When the (110) surface plane of Cs₂Pt₂NiSe₄ (space group Fmmm, #69) (5.7-Å-thick slab) is calculated with HSE12s, the E_vac − E_CBM is 3.5 eV.
When the (100) surface plane of Cu₂InAlS₂Se₂ (space group C2, #5) (13.8-Å-thick slab) is calculated with vdW-DF3-opt2, the E_vac − E_CBM is 4.1 eV.
When the (100) surface plane of Pb₅S₄Se (space group I4/m, #87) (9.4-Å-thick slab) is calculated with PBEsol, the E_vac − E_CBM is 3.6 eV.
We ran SOGGA on the (100) surface plane of β-RbCrCl₃ (space group C2/m, #12) (6.0-Å-thick slab) (remark: not the ground state) and found that its E_vac − E_CBM is 3.0 eV.
We ran LDA on the (100) surface of Zr2N2O (space group I4/mmm) (12.0 Å film) and found that its E_vac − E_CBM is 3.1 eV.
We ran PBEsol on the (001) surface plane of perovskite zinc metagermanate (space group Pnma, #62) (5.0-Å-thick slab) and found that its E_vac − E_CBM is 5.1 eV.
When the (11-20) surface of InGa3AsSb3 (space group R3m) (4.3 Å film) is calculated with r2SCAN, the E_vac − E_CBM is 3.8 eV.
We ran HSE06 on the (001) surface plane of LiTiSi₂O₆ (space group C2/c, #15) (7.4-Å-thick slab) and found that its E_vac − E_CBM is 3.8 eV.
We ran r2SCAN+SOC on the (010) surface plane of Ga₂PAs (space group P2₁/m, #11) (9.8-Å-thick slab) and found that its E_vac − E_CBM is 4.2 eV.
When the (001) surface plane of lutetium niobate (space group C2/m, #12) (13.5-Å-thick slab) is calculated with r2SCAN, the E_vac − E_CBM is 4.1 eV.
We ran HSE06 on the (100) surface of YNiO3 (space group Pnma) (5.5 Å film) and found that its E_vac − E_CBM is 5.2 eV.
When the (0001) surface plane of cadmium oxide (space group P6₃/m, #176) (3.7-Å-thick slab) is calculated with vdW-DF2, the E_vac − E_CBM is 5.0 eV.
When the (100) surface of CaZrV2O8 (space group I-4m2) (3.5 Å film) is calculated with r2SCAN, the E_vac − E_CBM is 4.3 eV.
When the (100) surface of BeZnGe2As4 (space group I-42m) (11.1 Å film) is calculated with HISS, the E_vac − E_CBM is 4.5 eV.
When a 2D slab of ZrPt₂S₂Se₄ (space group Cm, #8) (layer count 4) is calculated with rVV10 (remark: doubtful), the E_vac − E_CBM is 5.2 eV.
When the (112̄0) surface plane of SrPtTeO₆ (space group P312, #149) (10.5-Å-thick slab) is calculated with PBEsol, the E_vac − E_CBM is 5.3 eV.
We ran HSE06 on the (11-20) surface of InAl3P3Sb (space group R3m) (4.1 Å film) and found that its E_vac − E_CBM is 3.5 eV.
We ran LDA on the (101̄0) surface plane of zinc telluride (space group P6₃mc, #186) (7.4-Å-thick slab) and found that its E_vac − E_CBM is 3.9 eV. Experiment gives ZnTe (F-43m) an electron affinity of 3.5 eV (300 K).
When a 2D slab of Al₂S₂Se (space group C2/m, #12) (layer count 2) is calculated with MGGAC, the E_vac − E_CBM is 3.4 eV.
We ran HSE06+D3(BJ) on a neutral Te-on-Cl antisite in a sheet of SbTeCl (36-atom cell) (remark: doubtful) and found that its E_vac − E_CBM is 5.2 eV.
We ran r2SCAN+rVV10 on the (100) surface of BaLaNiRuO6 (space group I-4) (5.5 Å film) (remark: doubtful: the run may have ended in a false, metastable or unconverged electronic or spin state) and found that its E_vac − E_CBM is 4.1 eV.
We ran GAM on the (112̄0) surface plane of MgZn₃Te₄ (space group P3m1, #156) (6.5-Å-thick slab) and found that its E_vac − E_CBM is 3.2 eV.
When the (001) surface plane of Ge₄Si (space group I4₁/amd, #141) (14.0 Å layer with hydrogen surface passivation) is calculated with r2SCAN, the E_vac − E_CBM is 3.6 eV.
We ran N12 on a 2D slab of PbZnTe₂ (space group R3m, #160) (layer count 3) (remark: doubtful) and found that its E_vac − E_CBM is 4.1 eV.